Computed values

- In2Ga2NAs3 [Pm], -0.5% biaxial strain in the (100) plane: PBEsol maximum first-shell bond length around indium 2.210 Å, lattice strain perpendicular to the (100) planes 0.277 %
- monoclinic ordered InGa0.5Al0.5O3 [Cm, no. 8], (001)-plane biaxial strain: -2%: PBEsol maximum first-shell bond length around indium 2.351 Å, lattice strain perpendicular to the (001) planes 1.875 %
- tetragonal ordered InTe0.6S0.4 [I4/mmm, no. 139], -3% [100] uniaxial strain: PBEsol (remark: doubtful: the result may have an error that comes from the set-up or the analysis) maximum first-shell bond length around indium 3.009 Å
- orthorhombic Al4GaInP6 [C222, no. 21], +0.75% [010] uniaxial strain: PBEsol maximum first-shell bond length around indium 2.516 Å, average lateral strain -0.251 %
- orthorhombic ordered In0.5Ga0.5Se0.25Te0.75 [Fmm2, no. 42], (100)-plane biaxial strain: +1.5%: r²SCAN maximum first-shell bond length around indium 2.840 Å, lattice strain perpendicular to the (100) planes -0.499 %
- monoclinic Al2GaIn3N6 [Cm, no. 8], (001)-plane biaxial strain: -2.4%: PBEsol maximum first-shell bond length around indium 2.193 Å, lattice strain perpendicular to the (001) planes 1.997 %
- In2B2P3As [Pmm2], -0.75% biaxial strain in the (100) plane: PBEsol maximum first-shell bond length around indium 2.548 Å, lattice strain perpendicular to the (100) planes 0.592 %
- monoclinic ordered InAs0.625Sb0.375 [Pm, no. 6], (100)-plane biaxial strain: +3%: PBE maximum first-shell bond length around indium 2.901 Å, lattice strain perpendicular to the (100) planes -1.853 %
- monoclinic ordered In0.75Al0.25N [Pm, no. 6], +1% [100] uniaxial strain: r²SCAN maximum first-shell bond length around indium 2.226 Å, average lateral strain -0.255 %
- monoclinic ordered Cd0.5Hg0.5InAlO4 [Pm, no. 6], (001)-plane biaxial strain: -0.8%: PBE maximum first-shell bond length around indium 2.241 Å, lattice strain perpendicular to the (001) planes 0.673 %
- orthorhombic ordered InTe0.25Se0.5S0.25 [Fmm2, no. 42], (001)-plane biaxial strain: -3%: r²SCAN maximum first-shell bond length around indium 3.626 Å, lattice strain perpendicular to the (001) planes 2.738 %
- monoclinic Al4In2NP5 [Cm, no. 8], +1.5% [100] uniaxial strain: r²SCAN maximum first-shell bond length around indium 2.547 Å, average lateral strain -0.398 %
- orthorhombic In2NP [Pmc21, no. 26], +2% [100] uniaxial strain: PBEsol maximum first-shell bond length around indium 2.235 Å, average lateral strain -0.592 %
- monoclinic Au2CuInSn4 [P2/m, no. 10], +2.25% [100] uniaxial strain: r²SCAN maximum first-shell bond length around indium 3.224 Å, average lateral strain -0.772 %
- orthorhombic ordered In0.2Ga0.6Al0.2Sb [Imm2, no. 44], (001)-plane biaxial strain: -2.4%: PBE maximum first-shell bond length around indium 2.815 Å, lattice strain perpendicular to the (001) planes 2.167 %
- monoclinic AgCl4In [C2/m, no. 12], (100)-plane biaxial strain: +0.75%: PBE+D3(BJ) maximum first-shell bond length around indium 2.611 Å, lattice strain perpendicular to the (100) planes -0.587 %
- orthorhombic AsBInP [Pmn21, no. 31], (001)-plane biaxial strain: -1.6%: PBEsol maximum first-shell bond length around indium 2.607 Å, lattice strain perpendicular to the (001) planes 1.313 %
- Pd2Au2In3Sn [Amm2], -1.2% uniaxial strain along [001]: LDA maximum first-shell bond length around indium 2.986 Å, average lateral strain 0.492 %
- Sr2Cu3InO7 [Pmmm], +1% uniaxial strain along [001]: PBE maximum first-shell bond length around indium 2.360 Å, average lateral strain -0.203 %
- YSc3In2N6 [Cm], -1.5% uniaxial strain along [100]: PBE maximum first-shell bond length around indium 2.406 Å, average lateral strain 0.436 %
- orthorhombic ordered In0.5Al0.5P0.5Sb0.5 [Pmm2, no. 25]: r²SCAN maximum first-shell bond length around indium 2.769 Å
- monoclinic InSbTe3 [Cm, no. 8], under 1 GPa pressure: PBEsol maximum first-shell bond length around indium 2.852 Å, relative volume variation -5.478 %
- In5Al3P7As [Cm], +1.5% biaxial strain in the (001) plane: PBEsol maximum first-shell bond length around indium 2.610 Å, lattice strain perpendicular to the (001) planes -1.678 %
- brownmillerite barium indium oxide: PBEsol maximum first-shell bond length around indium 2.302 Å
- monoclinic ordered In0.75Al0.25Sb0.5As0.5 [C2, no. 5], (100)-plane biaxial strain: -1.6%: r²SCAN maximum first-shell bond length around indium 2.814 Å, lattice strain perpendicular to the (100) planes 1.664 %
- monoclinic AuIn3 [C2/m, no. 12], (001)-plane biaxial strain: -0.75%: PBEsol maximum first-shell bond length around indium 3.548 Å, lattice strain perpendicular to the (001) planes 0.680 %
- monoclinic AlInS3 [Cm, no. 8], -1% [010] uniaxial strain: PBE+D3(BJ) maximum first-shell bond length around indium 2.675 Å, average lateral strain 0.176 %
- monoclinic Al2As3GaIn3P3 [Cm, no. 8], -3% [001] uniaxial strain: PBEsol maximum first-shell bond length around indium 2.607 Å, average lateral strain 0.842 %
- orthorhombic Ba5In4S7Te4 [Imm2, no. 44]: PBEsol maximum first-shell bond length around indium 2.790 Å
- Y3Sc2In3N8 [Cm], +2% biaxial strain in the (010) plane: r²SCAN maximum first-shell bond length around indium 2.469 Å, lattice strain perpendicular to the (010) planes -0.996 %
- monoclinic ordered Sc0.5In0.5N [Cm, no. 8], -3.6% [100] uniaxial strain: PBEsol maximum first-shell bond length around indium 2.366 Å, average lateral strain 1.166 %
- In2GeSiO7 [Cm], +0.75% biaxial strain in the (100) plane: PBE maximum first-shell bond length around indium 2.294 Å, lattice strain perpendicular to the (100) planes -0.765 %